crystal  space group  case  functional  remark  result
Ir5Ta  Cmmm  +1.5% biaxial strain in (001), no Poisson relaxation  r²SCAN  -  DOS within ~0.2 eV of E_F 0.585 states/eV per atom; strain energy E_s 16.22 meV/atom; average of the two in-plane principal stresses (tension taken as positive) 11.28 GPa
CuSrBaGe  R3m  -  HSE  -  DOS within ~0.2 eV of E_F 0.533 states/eV per atom; Fermi-surface average of v_F 3.247 10⁵ m/s
Li2SrOsO6  Fm-3m  -  r²SCAN  -  heat of formation -1.51 eV atom⁻¹
Sn3Cd3S2Se4  P-3m1  -  PET-OMAD-S (machine-learned potential)  -  stiffness matrix element C44 27.93 GPa; Poisson's ratio (Hill) 0.353; longitudinal sound speed in the polycrystalline material 3.665 km/s; shear sound speed (polycrystalline) 1.748 km/s; Θ_D (elastic) 205.1 K
Ag2TiCl6  R-3  -  GGA-PBEsol  -  stiffness matrix element C33 39.33 GPa; stiffness matrix element C44 7.33 GPa; Poisson's ratio (Hill) 0.327; longitudinal sound speed in the polycrystalline material 2.648 km/s; shear sound speed (polycrystalline) 1.344 km/s; Θ_D (elastic) 158.3 K
CuNa2RbO2  Pnnm  -  HSE  -  cell volume per atom 18.1 Å³/atom
Ca3AsF3  P2_1/m  -  GGA-PBEsol  -  wavenumber of the lowest-lying optical phonon at the Brillouin zone centre (negative if imaginary) -100.4 1/cm
RuAu  P4/nmm  on the lattice of NiAu  PBEsol+SOC  -  DOS within ~0.2 eV of E_F 0.923 states/eV per atom
ZnAuPdCa  R3m  -  HSE  -  cell volume per atom 20.9 Å³/atom
TiKCsF6  P312  -  r²SCAN  doubtful  harmonic average of the effective mass of holes over crystal directions 3.854 m_0
Sc6N3SO2  C2/m  -  LDA  doubtful: it includes the strain energy of another functional's geometry  heat of formation -2.63 eV atom⁻¹
V5Pd  Cmmm  -  r2SCAN+rVV10  -  DOS within ~0.2 eV of E_F 0.848 states/eV per atom
RuTiO3  R-3  -  r²SCAN  -  cell volume per atom 10.4 Å³/atom
Nb5AlC2  P-6m2  -  SCAN  -  DOS within ~0.2 eV of E_F 0.570 states/eV per atom
Ta2NbWRu2  Cmmm  at 10 GPa  HSE  without LO-TO splitting  maximum zone-center phonon frequency (no LO-TO splitting) 261 1/cm
VN2F4  P-1  -  HSE06+D3(BJ)  -  calculated band gap 4.11 eV
PbCaSe2  P4/mmm  -  vdW-DF-cx  -  cell volume per atom 27.9 Å³/atom
AlW2C  P6_3/mmc  -1.5% equibiaxial strain in (10-10)  r²SCAN  without LO-TO splitting  maximum zone-center phonon frequency (no LO-TO splitting) 706 1/cm
Co4La2B2SiGe  Amm2  -  PET-OMat-S (machine-learned potential)  -  Hill shear modulus 66.25 GPa; E_VRH 166.4 GPa; highest Γ-point phonon frequency of the simulation cell 577.0 1/cm; excess enthalpy over a mechanical mixture of I4mm LaCo2BGe and I4mm LaCo2BSi 1.881 meV/atom; Poisson's ratio (Hill) 0.256; longitudinal sound speed in the polycrystalline material 5.387 km/s
ScZrGa  I4mm  -  GGA-PBEsol  -  cell volume per atom 19.9 Å³/atom
NiSiO3  R-3  uniaxial [0001] strain of -0.75%  MACE-MPA-0 (machine-learned potential)  -  cell volume per atom 9.0 Å³/atom
ZrSc2CaO6  R-3  -  HSE  without LO-TO splitting  maximum zone-center phonon frequency (no LO-TO splitting) 637 1/cm
Rb3YI6  R-3  -  r²SCAN  without LO-TO splitting  maximum zone-center phonon frequency (no LO-TO splitting) 155 1/cm
CsF2  I4/mmm  -  HSE  -  cell volume per atom 21.9 Å³/atom
HgPbS2  P-4m2  at 1.5 GPa  r²SCAN  -  cell volume per atom 29.7 Å³/atom
OsPdAs  F-43m  -  LDA (VWN)  -  DOS within ~0.2 eV of E_F 0.424 states/eV per atom; Fermi-surface average of v_F 7.326 10⁵ m/s
Ga6N2P3As  P3m1  -  r²SCAN  -  lattice parameter along the a axis 3.674 Å; c 18.00 Å; theoretical density 4.846 g cm⁻³; mean nearest-neighbour distance 2.175 Å
Al4InAsSb4  R3m  uniaxial [11-20] strain of +0.75%  CHGNet 0.3.0 (machine-learned potential)  without LO-TO splitting  maximum zone-center phonon frequency (no LO-TO splitting) 265 1/cm
In3P2Sb  I-4m2  at p = 3 GPa  B3LYP  -  calculated band gap 1.09 eV
ScNaS2  R3m  -  PET-MAD-S 1.6 (machine-learned potential)  -  heat of formation -2.02 eV atom⁻¹
Ga3In2P3S3  Pmm2  -  MACE-MPA-0 (machine-learned potential)  -  wavenumber of the lowest-lying optical phonon at the Brillouin zone centre (negative if imaginary) 12.90 1/cm
GaZnHf2  P4/mmm  -  PET-MAD-S 1.6 (machine-learned potential)  -  cell volume per atom 17.9 Å³/atom